Simulation summary

At the PBEsol level, Nb₂NiAs in P2₁/m shows a lowest zone-centre optic mode frequency (negative when imaginary) of 102.8 1/cm.
According to v2-sregTM, NbMoC₂ in P6̄m2 has a mean density of states in a window of roughly ±0.2 eV centred on E_F of 0.525 states/eV per atom and a ⟨v_F⟩ of 3.494 10⁵ m/s.
At the PBEsol level, SmAsSe in P4/nmm (-3.6% biaxial strain in the (001) plane, other dimensions held) shows a mean density of states in a window of roughly ±0.2 eV centred on E_F of 2.720 states/eV per atom, a spin polarization near E_F of 91.16 %, a maximum atom-resolved spin moment of 5.162 Bohr magnetons, an energy relative to the unstrained structure of 38.12 meV per atom and an average in-plane stress (tensile positive) of -8.180 GPa.
At the MACE-MPA-0 (machine-learned potential) level, HfTa₂Mn₃ in I4/mmm (I4/mmm atomic arrangement with 67% mixed pairs) shows a B_0 of 217 GPa.
According to MACE-MPA-0 (machine-learned potential), Hf₃Ni₄Zn₂ in C2/m (remark: without LO-TO splitting) has a highest Γ-point phonon frequency of 195 1/cm.
According to PBEsol, Au₄Ag₅ in I4/mmm has a calculated bandgap of 0.00 eV.
At the r2SCAN level, ordered Cu₄Sn₀.₅Ge₀.₅ in P422 (+1% uniaxial deformation along [110], cell otherwise fixed) shows a mean density of states in a window of roughly ±0.2 eV centred on E_F of 0.240 states/eV per atom, an energy relative to the unstrained structure of 0.738 meV per atom and a stress along the uniaxial loading direction (positive for tension) of 1.714 GPa.
At the optB88-vdW level, Ti₆PtIn in Pm3̄ (under an applied pressure of 1.5 GPa) shows an average volume per atom of 16.6 Å^3/atom.
At the PBEsol level, TaMo₃Pt₂Co₂ in Fmm2 shows a mean density of states in a window of roughly ±0.2 eV centred on E_F of 0.693 states/eV per atom.
At the PET-OMAD-S (machine-learned potential) level, Cu₄MgCd₃Bi₄ in P4̄3m shows an average volume per atom of 21.8 Å^3/atom.
According to PET-OMAD-S (machine-learned potential), Pd₅SnGe in P4/mmm has a shear modulus (VRH average) of 59.64 GPa, an isotropic Young's modulus in the Voigt–Reuss–Hill (VRH) scheme of 159.4 GPa, a second-order elastic constant C11 of 222.2 GPa, a second-order elastic constant C12 of 140.1 GPa, a second-order elastic constant C13 of 128.3 GPa and a second-order elastic constant C33 of 227.6 GPa.
According to EAM (force field), Fe₂CoPd₃ in P2/m has an average volume per atom of 13.3 Å^3/atom.